[r2SCAN meta-GGA] 3R-tantalum disulfide, two-dimensional crystal, 1 ML: DOS within ~0.2 eV of EF = 0.724 states/eV per atom
[MACE-MPA-0 (machine-learned potential)] orthorhombic IrNiGe2 (space group Pmn2_1): modulus of rigidity (Hill average) = 61.14 GPa, E_VRH = 161.5 GPa
[HSE06@PBE] SnPbSSe, two-dimensional crystal: calculated largest energy gap near the Fermi level = 1.670 eV, calculated energy of the lowest unoccupied state relative to the highest occupied state = 1.670 eV
[PW91] hexagonal TaMoCo6 (space group P-6m2): DOS within ~0.4 eV of EF = 0.954 states/eV per atom
[GGA-PBEsol] tetragonal YTiGe (space group P4/nmm), neutral titanium vacancy, cell size N_atoms = 24: DOS within ~0.4 eV of EF = 1.173 states/eV per atom
[GGA-PBE] trigonal TiTaC (space group P3m1), (11-20) surface, 10.7 Å thick film: DOS within ~0.2 eV of EF = 0.808 states/eV per atom
[WC] half-Heusler ScPdSb (space group F-43m), (110) surface, 8.9 Å thick film (remark: doubtful: it includes the strain energy of another functional's geometry): surface energy per unit area = 1.43 J/m2
[BLYP] rhombohedral CdInAlO4 (space group R3m), (11-20) surface, 8.3 Å thick film: ionization potential = 5.75 eV
[MACE-MPA-0 (machine-learned potential)] orthorhombic AuCuSn2 (space group Pnnm): E_f = -0.11 eV atom⁻¹
[revPBE] chromite (FeCr2O4), neutral chromium vacancy, cell size N_atoms = 28: DOS within ~0.4 eV of EF = 0.238 states/eV per atom, spin polarization near the Fermi level = 99.99 %, total spin magnetic moment of the cell = 2 Bohr magnetons, largest atomic spin magnetic moment = 3.644 Bohr magnetons
[SevenNet-0 (machine-learned potential)] SnPb2GeSe2S2 (space group Pm): elastic Debye temperature θD = 150.4 K
[GGA-PBE] tetragonal ordered In0.25Ga0.25Al0.5N (space group I-4), neutral gallium-on-indium antisite defect, cell size N_atoms = 32: average displacement of first-nearest-neighbor atoms away from the defect site = -0.137 Å, largest displacement magnitude among host-lattice atoms = 0.139 Å
[GGA-PBEsol] Ti3S5Se, neutral S vacancy (site 2 of 5) in a sheet, 27-atom cell, from the pure elements: E_form = 2.06 eV
[PET-MAD-S 1.6+D3(BJ) (machine-learned potential)] rhombohedral Sb2Se2Te (space group R3m), two-dimensional crystal, 3-layer: energy of cleavage = 0.38 J/m2
[vdW-DF-cx] 2H-MoTe2 (space group P63/mmc), sheet, 1 layer: average electron effective mass = 0.59 m₀
[GGA-PBEsol] cristobalite-like germanium diselenide (space group I-42d): E_f = -0.22 eV atom⁻¹ [experiment: GeSe2 (phase not stated): formation enthalpy = -93.2 kJ/mol (single crystal, 298.15 K, mean of two discrepant calorimetric methods, uncertainty 12 kJ/mol, fluorine combustion)]
[GGA-PBE] Mg2Zn2S3Se (space group P3m1), neutral S vacancy (next to 1 Mg and 3 Zn), 32-atom cell, from the pure elements (remark: doubtful: it includes the strain energy of another functional's geometry): E_form = 3.78 eV
[r2SCAN+rVV10] PtCoO2 (space group R-3m), (11-20) surface, 5.6 Å film (remark: doubtful: it includes the strain energy of another functional's geometry): surface energy per unit area = 2.30 J/m2
[GGA-PBE] rhombohedral bismuth arsenide (BiAs) (space group R3m), (11-20) surface, 4.2 Å thick film: work function = 4.18 eV
[r2SCAN meta-GGA] monoclinic ordered Hf0.5Ti0.5O2 (space group Pc), neutral titanium vacancy, cell size N_atoms = 24: total spin magnetic moment of the cell = 4 Bohr magnetons, largest atomic spin magnetic moment = 0.735 Bohr magnetons
[GGA-PBEsol] ordered W0.5Mo0.5Se2, two-dimensional crystal: electron affinity χ = 3.70 eV
[rVV10] trigonal Ge3BrI5 (space group P3m1), neutral bromine vacancy, cell size N_atoms = 36: average displacement of first-nearest-neighbor atoms away from the defect site = -0.157 Å, largest displacement magnitude among host-lattice atoms = 0.233 Å
[GGA-PBE] Al4In2As5P (space group Cm): isotropic aggregate VP = 5.158 km/s, polycrystalline shear wave velocity = 2.931 km/s, elastic Debye temperature θD = 332.6 K
[PBE+D3(BJ)] InGaSe2 (space group P3m1), sheet, 1 layer (remark: doubtful): electron affinity χ = 4.24 eV